We ran r2SCAN+D4 on AuPS2 (space group Pm) and found that its volume is 22.1 Å³ per atom.
When Al2H5F (space group C2) is calculated with r2SCAN meta-GGA, the mean distance from H to its 2 nearest neighbours is 1.706 Å and the mean distance from F to its 2 nearest neighbours is 1.806 Å.